Simulation summary

Within r2SCAN, a neutral antimony-site vacancy (VSb) in CaCuSb (P63/mmc, #194) (24-atom supercell, elemental reference states) is found to have a ΔEf of 3.81 eV.
Within r2SCAN, Co4PtAl5(110) (P4/mmm, #123) (7.9-Å-thick slab) is found to have a net spin moment of 0.31 μB/atom.
Within r2SCAN, neutral helium in an interstitial position (He_i) in Fr2NbSeBr5 (I4mm, #107) (36-atom supercell, elemental reference states) is found to have a ΔEf of 0.15 eV.
Pt3NiS8 (R-3m, #166) was studied in HSE06+D3, where its average volume per atom equals 19.2 Å3/atom.
Neutral oxygen in an interstitial position (O_i) in CsKS (P4/nmm, #129) (24-atom supercell, elemental reference states) was studied in HSE06 (remark: doubtful: it includes the strain energy of another functional's geometry), where its ΔEf equals -1.23 eV.
Within PET-MAD-S 1.6 (machine-learned potential), the (100) surface of AlSb (P42/mnm) (15.0 Å film) is found to have a surface energy of 0.46 J/m².
Within PBEsol+SOC, the (10-10) surface of MgGdAg (P-62m) (6.6 Å film) (remark: not the ground state; doubtful: the cell's symmetry or starting geometry may have kept it from a lower structure) is found to have an E_vac − EF of 3.25 eV.
Within PBEsol, RuSnPb7 (P-6, #174) is found to have a B0 of 51 GPa.
La3Au2 (Fmmm, #69) was studied in HSE06, where its average volume per atom equals 29.9 Å3/atom.
Within PBEsol, platinum incorporated on the nickel sublattice (PtNi) in CoPd2Ni (P-6m2, #187) (1 of 9 replaced) is found to have an electronic density of states near the Fermi level (within about 0.4 eV) of 1.295 states/eV per atom, a spin polarisation near the Fermi level of -67.39 %, a net spin magnetisation per cell of 30.23 Bohr magnetons and a largest local spin magnetic moment μ_spin of 2.035 Bohr magnetons.
FeCoPd2As2 (P-4m2, #115) was studied in PBEsol, where its electronic density of states near the Fermi level (within about 0.4 eV) equals 0.928 states/eV per atom, its spin polarisation near the Fermi level equals -8.75 %, its Voigt–Reuss–Hill shear modulus equals 44.31 GPa, its Hill Young's modulus EH equals 123.2 GPa, its C11 equals 241.2 GPa and its C12 equals 142.2 GPa.
Within r2SCAN+rVV10, Zr2VN2 (C2/m, #12) is found to have an electronic density of states near the Fermi level (within about 0.2 eV) of 0.390 states/eV per atom.
Within PBEsol+U, MgVO3 (Cmcm) is found to have a largest local spin magnetic moment μ_spin of 1.056 Bohr magnetons.
A neutral silicon-site vacancy (VSi) in Hf3C2Si (P63/mmc, #194) (36 atoms/cell) was studied in r2SCAN, where its electronic density of states near the Fermi level (within about 0.4 eV) equals 0.263 states/eV per atom.
L12 Fe3Ge was studied in vdW-DF-cx, where its calculated electronic band gap equals 0.00 eV.
Ta5Mo4(110) (I4/mmm, #139) (13.6-Å-thick slab) was studied in HSE06 (remark: doubtful: it includes the strain energy of another functional's geometry), where its surface energy equals 2.87 J/m².
Within EAM (force field), CoPdNi4 (P3m1, #156) is found to have a B0 of 166 GPa.
Within r2SCAN, Co4Pt3Mn2 (C2/m, #12) (remark: doubtful: it relaxed to a cell whose proportions differ from the given one's by over 8%) is found to have an E_f of -0.20 eV per atom.
Hg5S2Se2Te(100) (I-4m2, #119) (6.5-Å-thick slab) was studied in r2SCAN, where its electron affinity χ equals 4.56 eV.
Within r2SCAN, Sn6Se2S3 (C2) is found to have an average volume per atom of 26.2 Å3/atom.
Sn substituting for Bi in InBi (P4/nmm) (1 in 16) was studied in OFR2 (remark: doubtful: it includes the strain energy of another functional's geometry), where its substitution energy E_sub equals 0.41 eV.
Within HSE06, Rh4Co6NiRu (P-1, #2) (remark: doubtful) is found to have an average volume per atom of 13.0 Å3/atom.
The (110) surface of ScZrInGa (P4mm) (4.3 Å film) was studied in PET-MAD-S 1.6 (machine-learned potential), where its surface energy equals 1.30 J/m².
Within r2SCAN, the (010) surface of SrHOBr (C2/m) (4.2 Å film) is found to have a VBM depth below vacuum of 6.38 eV.